Simulation summary

Al6NbHf (C2/m, #12), Sn atom occupying an Al lattice site (Sn(Al)) (next to 8 Al, 3 Hf and 1 Nb), substituted fraction x = 1/18 by PBE → density of states within about 0.4 eV of the Fermi energy 0.240 states/eV per atom